First-principles data

formula; symmetry; method; volume [Å³/atom]
SrYCuSe3; Cmcm; PET-MAD-S 1.6 (machine-learned potential); 24.6